## F_i at the asymmetric 70° GB (10 -6 -4 1)/(8 -6 -2 -9), hcp Ru, site at rank 3 of 79 in descending stability according to a machine-learned interatomic potential, solute atoms per area 0.99 nm⁻²
DFT-PBEsol results
remark: not checked against measurements
energy change on moving the solute from its most stable site in bulk Ru to this site (negative if bound): -2.82 eV